{"compound": "one extra Sn atom in porous carbon-doped silicon oxide (SiCOH) with two methyl groups for each three Si", "system": "in the +1 charge state, mean over the most stable site of each cell", "method": "r²SCAN", "remark": "this method missed its lab check; the glass is a bond-switching model", "dNN of Sn [Å]": 2.42}